DFT results

N4P2Sn [Cmm2, No. 35], temperature: 300 K by DFT (r2SCAN) => wavenumber below which modes carry 50% of the heat in a polycrystal with 100 nm grains 70 1/cm, wavenumber below which modes carry 90% of the heat in a polycrystal with 100 nm grains 367 1/cm
Lu3O6Sc [R-3, No. 148], temperature: 600 K by DFT (r2SCAN) => wavenumber below which modes carry 50% of the heat in a polycrystal with 100 nm grains 64 1/cm, wavenumber below which modes carry 90% of the heat in a polycrystal with 100 nm grains 134 1/cm
Cu3Ni(OH)6Cl2 [R-3m], at 300 K by r2SCAN+U => wavenumber below which modes carry 50% of the heat in a polycrystal with 100 nm grains 71 1/cm, wavenumber below which modes carry 90% of the heat in a polycrystal with 100 nm grains 174 1/cm
FeHfRuSn [F-43m, No. 216], temperature: 300 K by DFT (r2SCAN) => wavenumber below which modes carry 50% of the heat in a polycrystal with 100 nm grains 106 1/cm, wavenumber below which modes carry 90% of the heat in a polycrystal with 100 nm grains 175 1/cm
Cd2Sn2As3P [C2], at 300 K by r2SCAN+rVV10 => wavenumber below which modes carry 50% of the heat in a polycrystal with 100 nm grains 43 1/cm, wavenumber below which modes carry 90% of the heat in a polycrystal with 100 nm grains 108 1/cm
β-PbO2 [P42/mnm], at 300 K by DFT (r2SCAN) => wavenumber below which modes carry 50% of the heat in a polycrystal with 100 nm grains 83 1/cm, wavenumber below which modes carry 90% of the heat in a polycrystal with 100 nm grains 207 1/cm
orthorhombic SiP [Cmc21], at 600 K by r2SCAN+rVV10 => wavenumber below which modes carry 50% of the heat in a polycrystal with 100 nm grains 107 1/cm, wavenumber below which modes carry 90% of the heat in a polycrystal with 100 nm grains 206 1/cm
As2GeO7 [P-1, No. 2], temperature: 600 K by DFT (r2SCAN) => wavenumber below which modes carry 50% of the heat in a polycrystal with 100 nm grains 78 1/cm, wavenumber below which modes carry 90% of the heat in a polycrystal with 100 nm grains 256 1/cm
MgTe [Fm-3m, No. 225], temperature: 300 K by r2SCAN+rVV10 => wavenumber below which modes carry 50% of the heat in a polycrystal with 100 nm grains 64 1/cm, wavenumber below which modes carry 90% of the heat in a polycrystal with 100 nm grains 106 1/cm
I2NbO [C2, No. 5], temperature: 300 K by r2SCAN+rVV10 => wavenumber below which modes carry 50% of the heat in a polycrystal with 100 nm grains 72 1/cm, wavenumber below which modes carry 90% of the heat in a polycrystal with 100 nm grains 287 1/cm
MnO4SnZn [P4122, No. 91], temperature: 300 K by r2SCAN+U => wavenumber below which modes carry 50% of the heat in a polycrystal with 100 nm grains 62 1/cm, wavenumber below which modes carry 90% of the heat in a polycrystal with 100 nm grains 154 1/cm
Ca2F6Sr [I4/mmm, No. 139], temperature: 600 K by DFT (r2SCAN) => wavenumber below which modes carry 50% of the heat in a polycrystal with 100 nm grains 99 1/cm, wavenumber below which modes carry 90% of the heat in a polycrystal with 100 nm grains 257 1/cm